rev-vdW-DF2 run on dissociation of adsorbed AlH3Br into AlH2Br* and H* on Al-terminated Al3Ti(110) (remark: this method missed its lab check) finished: activation barrier from the adsorbed reactant = 0.10 eV
DFT-HSE06 run on quartz (SiO2) (P3_221), Ir replacing Si (IrSi), charge 0, spin 3/2, about C1 symmetry, nucleus: O with 1 Si at 1.61 Å and 1 Ir at 1.84 Å, 1.84 Å from the atom with the most spin finished: isotropic ¹⁷O hyperfine coupling a = -8.84 MHz, axial ¹⁷O hyperfine coupling b (A∥ = a + 2b) = 7.27 MHz, quadrupole coupling eQVzz/h of ¹⁷O = -5.11 MHz, field-gradient asymmetry η = 0.38, net spin on the atom (in its Voronoi cell) = 0.266 electrons, net s spin on the atom (in its PAW sphere) = 0.005 electrons
optB88-vdW//rev-vdW-DF2 run on the reaction Al(Me-amd)(C2H5)2* → Al(C2H5)2* + Me-amd* on Al/Co-terminated CoAl(110), Me-amd: N,N'-dimethylacetamidinate (remark: this method puts whole depositions too far uphill) finished: reaction energy (each species adsorbed separately) = -0.05 eV
rev-vdW-DF2 run on *Al(CH3)2Cl → *Al(CH3)2 + *Cl over W(110) (remark: this method puts whole depositions too far uphill) finished: reaction energy (each species adsorbed separately) = -0.33 eV
scalar-relativistic CCSD(T) run on isolated neutral H–Nb diatomic system, ΔE = E_pair − ΣE_atom, lowest electronic state identified (remark: not checked against measurements) finished: interaction energy (1.2 Å apart) = 1.096 eV, interaction energy (1.3 Å apart) = -0.546 eV, interaction energy (1.4 Å apart) = -1.608 eV
ωB97M-V//ωB97X-D3(BJ) run on gas-phase dissociative electron attachment e⁻ + GeMe3(OAc) → GeMe2(OAc)⁻ + CH3 (remark: not checked against measurements) finished: thermochemical threshold energy at 0 K = 1.54 eV
ωB97M-V/C-PCM//B3LYP-D4 run on aqueous Si(NH2)3-N(CH3)2 + OH⁻ reaction (Si–N cleavage, SiCN cluster model), 3 additional explicit H₂O, etchant at 1 mol L⁻¹, associative reaction path (remark: this method missed its lab check; ωB97M-V's Si-N barriers are far below those from measured etch rates) finished: Gibbs energy barrier at 25 °C (largest rise from the reactants or any minimum reached first) = 76.0 kJ/mol, log10 of the Eyring rate per bond in s⁻¹ (25 °C, 1 mol/L of etchant) = -0.5
transition-state theory on rev-vdW-DF2//r²SCAN+rVV10 run on bare Mo(110), tricarbonyl(trimethylenemethane)ruthenium adsorbed, 1.12 nm² cell, gas at 10 Pa (remark: this method missed its lab check on desorption; the adsorbed molecule has a nearly broken bond) finished: log10 of the equilibrium fractional coverage by the intact molecule, ignoring reactions (250 °C) = 0.0